Calculated properties

ScInSe3 in P2_1/m, no. 11 / GGA-PBEsol / lowest optical-branch frequency at the BZ center (negative for an imaginary mode) 24.78 1/cm
PtZnAg2 in P4mm, no. 99 / MACE-MPA-0 (machine-learned potential) / lowest optical-branch frequency at the BZ center (negative for an imaginary mode) 67.23 1/cm